DFT results

According to r²SCAN, VGe [Cmcm] has a vanadium 3d density of states at the Fermi energy per eV per vanadium atom of 0.66, a germanium 4s density of states at the Fermi energy per eV per germanium atom of 0.013 and a germanium 4p density of states at the Fermi energy per eV per germanium atom of 0.14.
At the r²SCAN level, orthorhombic strontium cobalt niobium nitride SrCoNb2N4 [Cmcm, No. 63] shows a Fermi-level density of states of 0.11 per eV per atom.